| formula | system | theory | remark | result |
|---|---|---|---|---|
| amorphous Al₂O₃ with 7.2 OH per 100 Å² of surface | MoOF4 adsorbed, 1.11 nm² of surface per supercell | transition-state theory on r2SCAN+rVV10 | not checked against measurements; one patch of a glass that a learned potential made; the reference surface relaxed to a lower form; the slab has a lower form | Arrhenius activation energy for molecular desorption (250 °C) 1.99 eV; log10(A_des / s⁻¹) for molecular desorption at 250 °C 17.5; log10 of the rate coefficient for molecular desorption in s⁻¹ at 150 °C -6.2; log10 of the rate coefficient for molecular desorption in s⁻¹ at 250 °C -1.6; log10 of the rate coefficient for molecular desorption in s⁻¹ at 350 °C 1.4; log10 of the rate coefficient for molecular desorption in s⁻¹ at 450 °C 3.6 |
| bare W(110) | 1,3-diisopropylimidazol-2-ylidene adsorbed, 1.13 nm² cell | transition-state theory on r2SCAN+rVV10 | - | Arrhenius activation energy for molecular desorption (250 °C) 4.07 eV; log10(A_des / s⁻¹) for molecular desorption at 250 °C 20.0; log10 of the rate coefficient for molecular desorption in s⁻¹ at 150 °C -28.5; log10 of the rate coefficient for molecular desorption in s⁻¹ at 250 °C -19.2; log10 of the rate coefficient for molecular desorption in s⁻¹ at 350 °C -12.9; log10 of the rate coefficient for molecular desorption in s⁻¹ at 450 °C -8.4 |
| amorphous HfO2 with 6.7 OH per nm² | H2O adsorbed on a full inhibitor layer of butanethiol (bound by BuSH + OH* → C4H9S* + H2O; 3.3 per nm²), 1.19 nm² cell | transition-state theory on optB88-vdW//r2SCAN+rVV10 | r2SCAN+rVV10 missed its lab check on layers' densities and losses; one patch of a glass that a learned potential made | Arrhenius activation energy for molecular desorption (250 °C) 0.48 eV; log10 of the rate coefficient for molecular desorption in s⁻¹ at 150 °C 10.4; log10 of the rate coefficient for molecular desorption in s⁻¹ at 250 °C 11.5; log10 of the rate coefficient for molecular desorption in s⁻¹ at 350 °C 12.3; log10 of the rate coefficient for molecular desorption in s⁻¹ at 450 °C 12.8 |
| amorphous SiO2 with 4.1 OH per nm² | tricarbonyl(2,3-dimethylbutadiene)ruthenium adsorbed on a full inhibitor layer of trimethoxy(propyl)silane (bound by Si(nPr)(OMe)3 + H* → SiC5H13O2* + CH4O; 2.8 per nm²), less one molecule per cell,, 1.45 nm² cell | transition-state theory on rev-vdW-DF2//r2SCAN+rVV10 | not checked against measurements; one patch of a glass that a learned potential made; the slab has a lower form; with estimated vibrations | Arrhenius activation energy for molecular desorption (250 °C) 0.75 eV; log10 of the rate coefficient for molecular desorption in s⁻¹ at 150 °C 9.5; log10 of the rate coefficient for molecular desorption in s⁻¹ at 250 °C 11.2; log10 of the rate coefficient for molecular desorption in s⁻¹ at 350 °C 12.4 |
| Ru (0001), bare | MoO2Cl2 adsorbed on a full inhibitor layer of 3-hexyne (bound by hexyne → C6H9* + ½ H2; 3.2 per nm²), 1.57 nm² of surface per supercell | transition-state theory on optB88-vdW//r2SCAN+rVV10 | not checked against measurements; with estimated vibrations | Arrhenius activation energy for molecular desorption (400 °C) 0.57 eV; log10 of the rate coefficient for molecular desorption in s⁻¹ at 250 °C 10.9; log10 of the rate coefficient for molecular desorption in s⁻¹ at 400 °C 12.1; log10 of the rate coefficient for molecular desorption in s⁻¹ at 550 °C 12.9 |
| amorphous Si3N4 with 4.3 NH2 and 4.3 NH per nm² | tetrakis(tert-butoxo)hafnium adsorbed on a full inhibitor layer of butanal (bound by butanal → C4H8O*; 0.9 per nm²), 1.16 nm² cell | transition-state theory on r2SCAN+rVV10 | not checked against measurements; crowded by its periodic images; one patch of a glass that a learned potential made; the slab has a lower form; with estimated vibrations | Arrhenius activation energy for molecular desorption (250 °C) 1.31 eV; log10(A_des / s⁻¹) for molecular desorption at 250 °C 20.8; log10 of the rate coefficient for molecular desorption in s⁻¹ at 150 °C 5.2; log10 of the rate coefficient for molecular desorption in s⁻¹ at 250 °C 8.2; log10 of the rate coefficient for molecular desorption in s⁻¹ at 350 °C 10.2 |
| Mo (110), bare | HfCl4 adsorbed on a full inhibitor layer of trimethoxy(propyl)silane (bound by Si(nPr)(OMe)3 → SiC5H13O2* + CH2O* + ½ H2; 2.0 per nm²), 1.54 nm² of surface per supercell | transition-state theory on r2SCAN+rVV10 | not checked against measurements; it binds more strongly between the inhibitors; with estimated vibrations | Arrhenius activation energy for molecular desorption (250 °C) 0.38 eV; log10(A_des / s⁻¹) for molecular desorption at 250 °C 16.5; log10 of the rate coefficient for molecular desorption in s⁻¹ at 150 °C 11.9; log10 of the rate coefficient for molecular desorption in s⁻¹ at 250 °C 12.8 |
| clean TiN(100) | tricarbonyl(2,3-dimethylbutadiene)ruthenium adsorbed on a full inhibitor layer of bis(dimethylamino)dimethylsilane (bound by SiMe2(NMe2)2 → SiC4H12N* + C2H6N*; 1.1 per nm²), less one molecule per cell,, 1.78 nm² of surface per supercell | transition-state theory on rev-vdW-DF2//r2SCAN+rVV10 | not checked against measurements; with estimated vibrations | Arrhenius activation energy for molecular desorption (250 °C) 1.19 eV; log10 of the rate coefficient for molecular desorption in s⁻¹ at 150 °C 6.2; log10 of the rate coefficient for molecular desorption in s⁻¹ at 250 °C 8.9; log10 of the rate coefficient for molecular desorption in s⁻¹ at 350 °C 10.7 |